Simulation summary

## ordered Hg0.25Zn0.75S [Pm]
DFT-PBEsol results
remark: doubtful
static k value: 10.9